Simulation summary

pristine TiN(100), reaction Mo(CO)6 → Mo(CO)5* + CO* at a full inhibitor layer of ethanethiol (bound by EtSH → C2H5S* + ½ H2; 5.0 per nm²), 1.78 nm² periodic slab, gas held at 10 Pa by transition-state theory on optB88-vdW//r2SCAN+rVV10 (remark: not checked against measurements; its electronic state is in doubt; with estimated vibrations) → log10 of the rate constant of the reaction from the adsorbed state in s⁻¹ (250 °C) -9.8